{"formula": "third transition structure of water cleaving the Si-O bond of Si(OH)3-OSi(OSiH3)3 (SiO2 cluster model) in aqueous solution", "case": "3 further explicit waters, in pure water, associative path; at this point: H transfer", "xc": "B3LYP-D4/C-PCM", "Si–O_LG distance (LG: leaving group) [Å]": 1.891, "modulus of the imaginary frequency ω_i [1/cm]": 503}
{"formula": "Si(100)-(2×1) with every dimer capped by one NH2 and one H, the NH2 groups aligned on one side of the row", "case": "C atom (in C4F6; bonded to 2 F and C, and to N of the surface; one of 2 alike) of reacted hexafluorobutadiene (turned into C4H4F6N2 (with H4N2 from the slab, on Si)), areal coverage of 0.85 per square nanometer", "xc": "PBEsol ΔSCF on r2SCAN+rVV10 geometries", "remark": "its lab check passed, but had no case like this; other products may be lower", "C 1s core ionization energy (relative to the vacuum level of the surface with no adsorbate, calibrated using one experimental peak) [eV]": 294.36}
{"formula": "polar orthorhombic HfO2", "sg": "Pca21, No. 29", "case": "complex of a Mg-for-Hf substitution and a Ta-for-Hf substitution (MgHf–TaHf), charge 0, spin 1/2, about C1 symmetry, nucleus: Hf with 7 O at 2.01 to 2.24 Å, 2.24 Å from the atom with the most spin", "xc": "r2SCAN on HSE06 geometries", "remark": "this charge is never the stable one; the electron may be partly the host's own; the isotropic part lacks core polarization", "¹⁷⁷Hf Fermi contact hyperfine interaction [MHz]": -15.8, "¹⁷⁷Hf anisotropic hyperfine parameter b (A∥ = a + 2b) [MHz]": -0.63}
{"formula": "rutile SnO2", "case": "Cr-for-Sn substitution (CrSn), charge 0, spin 1, about D2h symmetry, nucleus: Sn with 6 O at 2.05 to 2.11 Å, 3.68 Å from the atom with the most spin, mean of 4 alike", "xc": "DD-PBE0 on HSE06 geometries", "N↑ − N↓ in the atom's Voronoi cell [electrons]": 0.002}
{"formula": "orthorhombic Mo2C", "sg": "Pbcn, No. 60", "case": "Sc diffusion via vacancies, substituting for Mo, with an Mo vacancy partner, cell setting a < c < b", "xc": "RPBE on r2SCAN geometries", "remark": "the same calculation in r2SCAN missed its lab check", "extrinsic diffusion activation energy (fixed vacancy concentration) [eV]": 2.55}
{"formula": "zircon (ZrSiO4)", "case": "complex of a N-for-O substitution and a P-for-Si substitution (NO–PSi), charge +1, spin 1/2, about Cs symmetry, nucleus: Zr with 7 O at 2.09 to 2.30 Å and 1 N at 2.26 Å, 2.26 Å from the atom with the most spin", "xc": "r2SCAN on HSE06 geometries", "remark": "the isotropic part is numerically unsure by about 3 MHz; the isotropic part lacks core polarization; in a test radical the isotropic part was over 25% off the all-electron value", "a_iso(⁹¹Zr) [MHz]": 12.1}
{"formula": "reaction Ta(CH3NCH2)(N(CH3)2)4* → Ta(N(CH3)2)4* + CH3NCH2* on N-terminated ε-TaN(10-11)", "xc": "rev-vdW-DF2", "remark": "this method missed its lab check", "activation energy from the adsorbed reactant [eV]": 0.26}
{"formula": "amorphous oxide with a metal composition of In:Ga:Zn = 10:1:1", "case": "11 O atoms (those within 4 Å of the defect) at interstitial H (charge -1; as H on metal; nearest metals Ga at 1.6 Å, In at 2.9 Å, In at 3.1 Å, Zn at 3.2 Å and In at 3.3 Å)", "xc": "DFT-r2SCAN", "remark": "not checked against measurements; a learned potential made the glass; the structure isn't a minimum in HSE06; usually not the lowest form at this charge; without the cell's charged background, about 0.2 eV higher per unit of positive charge", "initial-state contribution to the mean oxygen 1s binding-energy shift from the same atoms in the absence of the defect [eV]": -0.14}
{"formula": "zinc-blende CdTe", "sg": "F-43m", "case": "vacancy of Cd next to a vacancy of Cd, in its lowest form at each charge", "xc": "DD-r2SCAN", "remark": "the pair may not be bound; not checked against measurements", "(3-/2-) thermodynamic transition level above the valence band edge [eV]": 1.29, "linear pressure coefficient of ε(-2/-3) − E_VBM [meV/GPa]": -74, "∂(E_CBM − ε(-2/-3))/∂P [meV/GPa]": 158}
{"formula": "reaction HfCp2(NH)Cl* → HfCp2Cl* + NH* on Hf/N-terminated HfN(100)", "xc": "optB88-vdW//rev-vdW-DF2", "remark": "this method puts whole depositions too far uphill", "ΔE_r (each adsorbed species calculated separately) [eV]": 1.00}
{"formula": "aqueous cleavage of the Si-O bond of Si-OH at a corner of the cage Si4O6, whose other corners bear H (a cluster model of SiO2) by H3PO4", "case": "3 additional explicit water molecules, 1 M etchant, associative mechanism", "xc": "ωB97M-V/C-PCM//B3LYP-D4", "remark": "this method missed its lab check", "ΔG(separated reactants → reactant complex) at 25 °C [kJ mol⁻¹]": 7.2, "relative Gibbs energy of TS1 (Si-O formation, 25 °C, separated reactants taken as zero) [kJ mol⁻¹]": 37.1, "free energy of intermediate 1 (adduct) at 25 °C with respect to the separated reactants [kJ mol⁻¹]": 35.2}
{"formula": "antiparallel bilayer of Sb2Te3 sliding from AbCaB CbAcB to AbCaB AcBaC stacking", "case": "stacking notation starts at the bottom, capitals mark anions", "xc": "rev-vdW-DF2", "remark": "not checked against measurements; sensitive to the choice of valence shells", "shear DW energy (FK model) [eV/nm]": 0.929, "tensile domain wall energy γ_DW from the Frenkel-Kontorova model [eV/nm]": 1.525, "FK-model width of a tensile domain boundary [nm]": 5.04}